Computed values

Compound  Symmetry  Case  Theory  Remark  Result
amorphous InGaZnO4 of low density (4.75 g/cm³)  -  O atom (bonded to 1 In and 2 Ga; 2.89 Å from the defect) at an O vacancy (charge 0; the missing O was bonded to 2 Ga and 1 Zn; nearest metals Zn at 1.3 Å, Ga at 1.6 Å, Ga at 1.7 Å, Ga at 3.5 Å and In at 3.8 Å)  HSE06 on r²SCAN geometries  such values missed their lab check; a learned potential made the glass  C_Q (e²qQ/h) of ¹⁷O 5.93 MHz
breakdown of CH2C(O)N already adsorbed on copper (111) into CH2* and NCO*  -  -  harmonic transition-state theory on optB88-vdW//rev-vdW-DF2  the same calculation in rev-vdW-DF2 missed its lab check on barriers  log10(k1/s⁻¹), forward step, T = 200 °C 6.1; log10(k1/s⁻¹), forward step, T = 300 °C 7.5; log10(k1/s⁻¹), forward step, T = 400 °C 8.5; log10(k_rev/s⁻¹) at 300 °C, per site at unit coverages 2.8
β-Ga2O3  C2/m, #12  N interstitial, +2 charge state, S = 1/2, symmetry close to C1  r²SCAN on HSE06 geometries  -  net unpaired spin on all gallium atoms combined 0.03 electrons; net unpaired spin on all nitrogen atoms combined 0.62 electrons; net unpaired spin on all oxygen atoms combined 0.35 electrons
Ti-for-Mo substitution in amorphous MoN  -  averaged over sites  RPBE on r²SCAN geometries  not checked against measurements; a learned potential made the glass  substitution energy with bulk Ti and bulk Mo as reference states -2.03 eV
HfZrO4  P21  interstitial Mg, an ordered alloy, in the growth that favours it most, with chemical potentials relative to the elements of -0.53 eV for Mg  r²SCAN with HSE06 band edges  a lower state may be missing; not checked against measurements  defect formation energy at the valence band maximum (q = +2) -4.74 eV; defect formation energy at the valence band maximum (q = 0) 4.91 eV; formation energy with the Fermi level at midgap 0.96 eV
gas-phase dissociative electron attachment e⁻ + SiCl2(NEtMe) → SiCl2 + NEtMe⁻  -  -  ωB97M-V//ωB97X-D3(BJ)  not checked against measurements  0 K thermochemical threshold energy 1.53 eV
zinc-blende Ge0.5Si0.5  -  Cu interstitial, ordered model, q = +1, n_def = 1×10²⁰ cm⁻³, without phonon-carrier scattering  r²SCAN + T-matrix and Boltzmann transport  this method missed its lab check on dopants that give free carriers; the real, disordered material conducts heat much less well; rough, as an atom is too loosely held to be harmonic  average rate of phonon scattering by defects at 0.5 THz 0.014 ns⁻¹; average rate of phonon scattering by defects at 1 THz 0.53 ns⁻¹; average rate of phonon scattering by defects at 1.5 THz 29 ns⁻¹; average rate of phonon scattering by defects at 2 THz 97 ns⁻¹; average rate of phonon scattering by defects at 3 THz 51 ns⁻¹; average rate of phonon scattering by defects at 4 THz 42 ns⁻¹
reaction MeCpH* → (MeCp)* + H* on Rh(211)  -  MeCpH: 1-methylcyclopentadiene  rev-vdW-DF2  this method missed its lab check  activation barrier relative to the adsorbed reactant 0.62 eV; transition-state energy referenced to the vapour-phase reactant -2.27 eV